When Ba$_{3}$Nb$_{6}$Si$_{4}$O$_{26}$ in P-62m, No. 189 is calculated with HSE06, the calculated direct gap E$_{g}$^dir is 3.87 eV.